Task: estimate the GGA-PBE result for tetragonal Na₂TaNbO₆ (P4/m) (remark: doubtful: it includes the strain energy of another functional's geometry).
Answer: formation energy from the elements -2.59 eV atom⁻¹

Task: estimate the r2SCAN+D3(BJ) result for monoclinic AlB₄N₃As₂ (Cm) (at 2 GPa).
Answer: distance from B to its farthest first-shell neighbor 1.514 angstrom and (V − V0)/V0 -5.728 %

Q: What does SevenNet-0 (machine-learned potential) give for trigonal MgZn₃Se₄ (P3m1)?
A: The formation energy from the elements is -0.85 eV atom⁻¹.

Experiment gives unstrained TiN (cubic, Fm-3m) a shear modulus of 192 GPa and a Young's modulus of 370 GPa.
Q: What does r²SCAN give for cubic TiN (Fm-3m) (on the lattice of ZrN)?
A: The mean density of states in a window of roughly ±0.2 eV centred on EF is 0.592 states/eV per atom, the avg. Fermi velocity vF is 5.434 10⁵ m/s, the GH is 83.88 GPa, the E_Hill is 190.3 GPa, the elastic tensor component C11 is 141.1 GPa and the elastic tensor component C12 is 59.63 GPa.

Task: estimate the r²SCAN result for tetragonal Ba₃HfZr₂O₉ (P4/mmm).
Answer: electron band mass 0.53 m₀

When GaSb (F-43m) at ambient pressure is measured, the hole mass is 0.06 m_e (smallest effective mass).
Q: What does GLLB-SC give for zinc-blende GaSb (F-43m) (at 3 GPa)?
A: The mh* (harmonic average over directions) is 0.084 m₀.

Q: What does PBE+D3(BJ) give for hexagonal NbWS₂Se₂ (P-6m2) (at 2 GPa)?
A: The lattice parameter along the a axis is 3.253 angstrom, the c is 12.15 angstrom, the mass density is 7.441 g/cm^3 and the average nearest-neighbor distance is 2.493 angstrom.

Q: What does GGA-PBEsol give for Ga2TeS (P4/mmm)?
A: The formation energy from the elements is -0.26 eV atom⁻¹.